Computed values

* an isolated pair of neutral Al and Ti atoms, lowest electronic state found, head-on collision, by centre-of-mass energy: scalar-relativistic CCSD(T) (remark: not checked against measurements) distance of closest approach (at 3000 eV) 0.2738 Å
* neutral Se atom interacting with a neutral Pt atom in vacuum, energies in the center-of-mass system, collision at zero impact parameter, lowest state found: scalar-relativistic ωB97M-V (remark: not checked against measurements) distance of closest approach (at 300 eV) 0.927 Å, distance of closest approach (at 1000 eV) 0.686 Å, distance of closest approach (at 3000 eV) 0.507 Å
* neutral K atom interacting with a neutral Mn atom in vacuum, energies in the center-of-mass system, collision at zero impact parameter, lowest state found: scalar-relativistic CCSD(T) (remark: not checked against measurements; less sure, as one determinant describes the pair poorly) distance of closest approach (at 3 eV) 2.109 Å
* an isolated pair of neutral Y and Pt atoms, lowest electronic state found, head-on collision, by centre-of-mass energy: scalar-relativistic Hartree-Fock (remark: not checked against measurements; lacks spin-orbit coupling, which matters here) distance of closest approach (at 1 eV) 1.888 Å, distance of closest approach (at 3 eV) 1.814 Å, distance of closest approach (at 10 eV) 1.642 Å, distance of closest approach (at 30 eV) 1.435 Å, distance of closest approach (at 100 eV) 1.184 Å
* an isolated pair of neutral Mn and Ga atoms, lowest electronic state found, head-on collision, by centre-of-mass energy: scalar-relativistic ωB97M-V (remark: not checked against measurements) distance of closest approach (at 1000 eV) 0.532 Å, distance of closest approach (at 3000 eV) 0.3778 Å
* an isolated pair of neutral Ni and Se atoms, lowest electronic state found, head-on collision, by centre-of-mass energy: scalar-relativistic LDA (remark: not checked against measurements) distance of closest approach (at 1000 eV) 0.567 Å, distance of closest approach (at 3000 eV) 0.3955 Å
* an isolated pair of neutral Kr and Pb atoms, lowest electronic state found, head-on collision, by centre-of-mass energy: scalar-relativistic PBE0 (remark: not checked against measurements; lacks spin-orbit coupling, which matters here) distance of closest approach (at 1 eV) 2.480 Å, distance of closest approach (at 3 eV) 2.209 Å, distance of closest approach (at 10 eV) 1.881 Å, distance of closest approach (at 30 eV) 1.573 Å, distance of closest approach (at 100 eV) 1.244 Å
* neutral Cs atom interacting with a neutral Ta atom in vacuum, energies in the center-of-mass system, collision at zero impact parameter, lowest state found: scalar-relativistic ωB97M-V (remark: not checked against measurements; lacks spin-orbit coupling, which matters here) distance of closest approach (at 1 eV) 2.402 Å, distance of closest approach (at 3 eV) 2.172 Å, distance of closest approach (at 10 eV) 1.879 Å, distance of closest approach (at 30 eV) 1.599 Å, distance of closest approach (at 100 eV) 1.289 Å